Task: estimate the PET-OMat-S (machine-learned potential) result for cubic spinel Ge<sub>3</sub>N<sub>4</sub>.
Answer: E − E(P31c) 113.3 meV per atom

Q: What does rSCAN give for β-Si<sub>3</sub>N<sub>4</sub> (remark: doubtful: it includes the strain energy of another functional's geometry)?
A: The E − E(P31c) is -3.34 meV per atom.